DFT results

r2SCAN+rVV10 run on Ag2Ga2Te3S (C2) finished: hole mass 30° off the ab-plane normal = 0.23 m_e, effective hole mass parallel to b = 0.62 m_e, hole effective mass at 30° from the a axis = 1.2 m_e
r2SCAN meta-GGA run on CdSrAsH (P63mc, no. 186) finished: effective hole mass parallel to the ab plane = 0.59 m_e, c-axis hole mass m_h,c = 1.1 m_e
r2SCAN+rVV10 run on C5H4O4N2 (P21) finished: hole effective mass at 4° from [10−1] = 3.0 m_e, effective hole mass parallel to b = 8.9 m_e, valence-band hole effective mass at an angle of 26° to the reciprocal axis a* = 17 m_e
r2SCAN+rVV10 run on Ga2Mg2SeS4 (P-3m1, no. 164) finished: effective hole mass parallel to the ab plane = 0.83 m_e
r2SCAN meta-GGA run on tricesium hexafluoroscandate (P4/mnc, no. 128) finished: effective hole mass parallel to the ab plane = 7.2 m_e, c-axis hole mass m_h,c = 48 m_e
r2SCAN meta-GGA run on LiBaAlP2 (C2/m) finished: effective hole mass parallel to b = 0.29 m_e, hole mass 11° off the ab-plane normal = 1.2 m_e, hole effective mass at 11° from the a axis = 4.5 m_e
r2SCAN meta-GGA run on KYbMo2O8 (Pbcn) finished: c-axis hole mass m_h,c = 2.1 m_e, a-axis hole effective mass = 2.5 m_e
r2SCAN+rVV10 run on AuFr2Cl5 (I4mm, no. 107) finished: effective hole mass parallel to the ab plane = 4.0 m_e, c-axis hole mass m_h,c = 1.4 m_e
r2SCAN+rVV10 run on CuCs4P2Cl12 (C2/m, no. 12) finished: effective hole mass parallel to b = 1.7 m_e, hole mass 18° off the ab-plane normal = 4.1 m_e, hole effective mass at 18° from the a axis = 20 m_e
r2SCAN+rVV10 run on SnMnTl2Se4 (I-42m, no. 121) finished: effective hole mass parallel to the ab plane = 0.44 m_e, c-axis hole mass m_h,c = 2.5 m_e
r2SCAN meta-GGA run on Y6Ca13F43 (R3, no. 146) finished: effective hole mass parallel to the ab plane = 24 m_e
r2SCAN+rVV10 run on EuK4P2S8 (Ibam, no. 72) finished: c-axis hole mass m_h,c = 38 m_e
r2SCAN+rVV10 run on Fr2BrCl (R-3m, no. 166) finished: effective hole mass parallel to the ab plane = 4.1 m_e, c-axis hole mass m_h,c = 4.3 m_e
r2SCAN meta-GGA run on Ba2BO3I (P-3m1, no. 164) finished: effective hole mass parallel to the ab plane = 1.3 m_e
r2SCAN+rVV10 run on Ba3O2Br2 (C2/m) finished: effective hole mass parallel to b = 1.8 m_e, a-axis hole effective mass = 43 m_e
r2SCAN meta-GGA run on Ru2OF5 (P3121) finished: effective hole mass parallel to the ab plane = 17 m_e, c-axis hole mass m_h,c = 4.9 m_e